First-principles data

[r2SCAN] NaAgXeO2 [P-1, #2]: volume = 24 Å³/atom
[r²SCAN+DMFT at 600 K with a fixed double counting] molybdenum manganese carbide (MoMnC) [Fdd2, #43], double counting: fixed, bands: r2scan, kelvin: 600: magnetic ions' share of the states at the poorer edge of the gap by DMFT, taken as 0 if there is no gap or a wide band sets it = 0.00 %
[r2SCAN] thallium ytterbium zinc chloride (TlYbZnCl7) [P-1, #2]: density = 3.89 g/cm³, energy above competing phases = 11 meV/atom, cohesive energy = 3.11 eV/atom
[r2SCAN] Ti4Ru3Cu3 intermetallic [Pmma, #51]: volume = 14 Å³/atom
[r2SCAN] CrHf2N2 [I4/mmm]: largest atomic moment = 1.94 μB, magnetisation = 0.44 T, size of the spin polarisation at Fermi level = 74 %, lead of parallel spins over the best other order = 33.8 meV per magnetic atom
[PBEsol] FeNi [Fd-3m], (100) surface: work function = 4.7 eV
[PET-MAD, harmonic, on a structure that the potential relaxed and DFT didn't] Zr2TiN4 [C2/m]: lowest optical phonon at Γ (negative if imaginary) by a learned potential = 81 cm⁻¹, highest phonon at Γ without the LO shift by a learned potential = 776 cm⁻¹, lowest phonon among the waves that double the cell (negative if imaginary) by a learned potential = 55 cm⁻¹, most imaginary phonon (negative, or 0 if there is none) by a learned potential = 0 cm⁻¹, top of the phonon spectrum by a learned potential = 777 cm⁻¹, mean phonon frequency by a learned potential = 387 cm⁻¹
[r2SCAN] Be3SiO4 [C222, #21]: density = 2.91 g/cm³, energy above competing phases = 209 meV/atom, cohesive energy = 6.03 eV/atom